DFT results

[mBEEF] La2AgSi (lanthanum silver silicide) [P21/m, #11], (010) surface, slab thickness = 6.6 Å (remark: doubtful: it includes the strain energy of another functional's geometry): surface energy per unit area = 0.81 J/m2
[PBEsol] La3RhNi2Sn3 intermetallic [P-62m, #189], (10-10) surface, slab thickness = 19.2 Å: surface energy per unit area = 1.23 J/m2
[r2SCAN+D4] InGa4AlSb6 (indium gallium aluminum antimonide) [Cm, #8], (010) surface, slab thickness = 13.1 Å: surface energy per unit area = 0.56 J/m2
[HSE06] (100) RuSbP surface [Pmn21, #31], slab thickness = 12.1 Å (remark: doubtful: it includes the strain energy of another functional's geometry): surface energy per unit area = 1.59 J/m2
[HSEsol] CaMn4Ge6 (calcium manganese germanide) [I-42m, #121], (001) surface, slab thickness = 8.7 Å (remark: doubtful: it includes the strain energy of another functional's geometry): surface energy per unit area = 0.95 J/m2
[r2SCAN] Hf3MnIr2 [P4/mmm], (110) surface, 4.6 Å film: surface energy per unit area = 1.74 J/m2
[r2SCAN] Ca3Au2AgIn3 intermetallic [P-62m, #189], (10-10) surface, slab thickness = 6.8 Å: surface energy per unit area = 0.93 J/m2
[SevenNet-0+D3(BJ) (machine-learned potential)] Na3LaCl6 (sodium lanthanum chloride) [R-3, #148], (10-10) surface, slab thickness = 8.1 Å (remark: doubtful: the cell, or its vacuum, may be too small for this result): surface energy per unit area = 0.29 J/m2
[r2SCAN] NpPt intermetallic [Cmcm, #63], (010) surface, slab thickness = 20.6 Å (remark: doubtful: it includes the strain energy of another functional's geometry): surface energy per unit area = 1.33 J/m2
[HSE06] Co3Cu intermetallic [R-3m, #166], (11-20) surface, slab thickness = 6.1 Å (remark: doubtful: it includes the strain energy of another functional's geometry): surface energy per unit area = 1.83 J/m2
[PBEsol] Ir2PdSn4 intermetallic [R-3m, #166], (10-11) surface, slab thickness = 3.6 Å: surface energy per unit area = 1.01 J/m2
[LAK] (001) IrSiTe surface [P21/c, #14], slab thickness = 14.5 Å (remark: doubtful: it includes the strain energy of another functional's geometry): surface energy per unit area = 0.97 J/m2
[SevenNet-l3i5 (machine-learned potential)] CaLaZn [I4mm], (100) surface, 7.2 Å film: surface energy per unit area = 0.46 J/m2
[HSE06] Sr3Ni3Ga4 intermetallic [R3m, #160], (11-20) surface, slab thickness = 10.3 Å (remark: doubtful: it includes the strain energy of another functional's geometry): surface energy per unit area = 1.03 J/m2
[PBEsol] LaAgZn2 [Pnma], (001) surface, 15.3 Å film: surface energy per unit area = 1.00 J/m2
[PBEsol] BaMnPF [P4/nmm], (100) surface, 5.9 Å film: surface energy per unit area = 0.88 J/m2